crystal; symmetry; system; method; energy of formation [eV/atom]
hexagonal Zr3Pt2CuAl3; #189; -; r2SCAN meta-GGA; -0.9
monoclinic W3Mo2Te6Cl6; #8; -; r2SCAN+rVV10; -0.6
hexagonal ZrPdSn; #186; -; r2SCAN meta-GGA; -0.8
NaBaP; P-62m; -; HSE06 hybrid DFT; -0.9
monoclinic OsC2O2I2; #15; -; r2SCAN+D3; -0.6
orthorhombic KVF4; #63; -; r2SCAN+U; -3.2
tetragonal Rb2FeF5; #123; -; r2SCAN meta-GGA; -2.9
orthorhombic ScOs3B4; #63; -; r2SCAN meta-GGA; -0.5
orthorhombic BiCoO3; #62; spin-paired calculation; r2SCAN+U; -1.2
tetragonal Sr2NiIrO6; #87; -; r2SCAN+U; -2.0
monoclinic Ag5Ba2LaS6; #12; -; GGA-PBE; -1.1
CeCoSi2; Cmcm; -; r2SCAN meta-GGA; -0.7
rhombohedral Ba2Cd17; #166; -; r2SCAN meta-GGA; -0.2
CrFeSi2; P21; -; r2SCAN meta-GGA; -0.2
tetragonal LaMo4N5; #123; spin-paired calculation; r2SCAN meta-GGA; -0.8
orthorhombic KCoO2; #33; -; r2SCAN meta-GGA; -1.4
orthorhombic K2PdO2; #71; -; r2SCAN+rVV10; -1.2
cubic BiOF; #216; -; HSE06 hybrid DFT; -1.5
triclinic HgMo6S8; #2; -; r2SCAN meta-GGA; -0.7
monoclinic CdAu(CN)3; #11; -; r2SCAN meta-GGA; 0.3
trigonal RbSrLaI6; #149; -; r2SCAN+rVV10; -1.8
tetragonal TmCuAs2; #129; -; r2SCAN meta-GGA; -0.9
triclinic Mg4FeO5; #2; -; r2SCAN+U; -2.7
tetragonal TlBa4Cu3O8; #128; -; r2SCAN meta-GGA; -1.8